DFT results

crystal  space group  theory  result
Pu$_2$ScLiO$_8$  Cmmm, #65  r2SCAN+U  net magnetic moment 0.0 μB per atom
Zn$_2$Ge$_2$As$_3$P  C2, #5  DFT (r2SCAN)  gap slope with pressure 91.5 meV/GPa; theoretical gap slope with log volume -6.71 eV; theoretical least direct gap slope with log volume -6.71 eV; hydrostatic bulk modulus 73.3 GPa
AlCu$_5$Y  Pnma, #62  DFT (r2SCAN)  formation energy -0.3 eV per atom
Al$_2$PtLaSi  I4mm, #107  DFT (r2SCAN)  mean interband ε2 from 800 to 2500 nm 30
NiCuZn6  I4/mmm  DFT (r2SCAN)  quadrupole coupling size (Cu) 12.7 MHz; highest NQR line (Cu) 6.37 MHz
Au$_2$Ca$_2$SbP  P3m1, #156  DFT (r2SCAN)  volume 23 Å³ per atom
GaNi$_2$La  Pmma, #51  DFT (r2SCAN)  unscreened plasma energy of free electrons 3.67 eV; least unscreened plasma energy over polarisations 3.29 eV; lowest plasmon 12.90 eV; plasmonic quality −ε1/ε2 at 633 nm 0.17; sunlight absorbed by an opaque piece 38 %; daylight through a 10 nm film 27 %
Al$_4$Ni$_5$Fe  P4/mmm, #123  DFT (r2SCAN)  site moments (Fe) 3.16 μB
SbO(SO4)  P-1  DFT (r2SCAN)  mean Bader basin volume (Sb) 12.8 Å³; mean Bader basin volume (S) 3.5 Å³; mean Bader basin volume (O) 16.1 Å³
Zr$_3$O  R32, #155  DFT (r2SCAN)  mean Bader charge (Zr) 0.50 e; mean Bader charge (O) -1.50 e
GeAsTe2  Pmmm  r2SCAN+rVV10  unscreened plasma energy of free electrons 7.89 eV; least unscreened plasma energy over polarisations 7.70 eV; lowest plasmon 5.85 eV; plasmonic quality −ε1/ε2 at 633 nm 1.6; sunlight absorbed by an opaque piece 15 %; daylight through a 10 nm film 14 %
Au$_3$AgBa$_2$Ge$_4$  P-4m2, #115  DFT (r2SCAN)  nearest neighbours (Au–Ge) 2.65 Å; nearest neighbours (Ag–Ge) 2.69 Å; nearest neighbours (Ba–Ge) 3.51 Å
Ni$_5$GeSe$_2$  I4/mmm, #139  r2SCAN+rVV10  resistivity times mean free path along worst axis 231 ×10⁻¹⁶ Ω m²
Ti$_5$C$_4$N  Immm, #71  DFT (r2SCAN)  colour CIELAB (L*) 72; colour CIELAB (a*) 1; colour CIELAB (b*) -1; colour CIELAB (C*) 2
FeLi$_4$Po$_3$O$_{12}$  P2, #3  r2SCAN shifted to the HSE06 gap  theoretical onset above band gap 0.15 eV; onset of direct absorption at 10 per μm 1.23 eV; direct absorption at 589 nm 14 per μm; efficiency of an ideal solar cell 0.5 μm thick by direct absorption 22.2 %
Ag$_4$Cu  I4/mmm, #139  DFT (r2SCAN)  mean Bader charge (Cu) 0.12 e; mean Bader charge (Ag) -0.03 e